Sc2NbC3 (Immm), spin-orbit: if heavy
functional: anisotropic Eliashberg theory in r²SCAN
anisotropic Eliashberg T_c (r2SCAN, with any spin-orbit correction): 1.5 K

AlTi4N5 (I4/mmm), spin-orbit: if heavy
functional: anisotropic Eliashberg theory in r²SCAN
anisotropic Eliashberg T_c (r2SCAN, with any spin-orbit correction): 16.4 K

N2SiTi4 (Cmcm, orthorhombic)
functional: anisotropic Eliashberg theory in r²SCAN
anisotropic Eliashberg T_c (r2SCAN, with any spin-orbit correction): 0.7 K

ScZrTc3Ru (P63mc), spin-orbit: if heavy
functional: anisotropic Eliashberg theory in r²SCAN
anisotropic Eliashberg T_c (r2SCAN, with any spin-orbit correction): 3.2 K